| crystal | space group | system | method | remark | γ_surf [J/m2] |
|---|---|---|---|---|---|
| Hf2In5(100) slab | P4/mbm | 10.2 Å thick film | MACE-MPA-0 (machine-learned potential) | - | 1.0 |
| Nb6WPt(100) slab | I4/mmm | 9.2 Å thick film | HSE06 | doubtful: it includes the strain energy of another functional's geometry | 2.5 |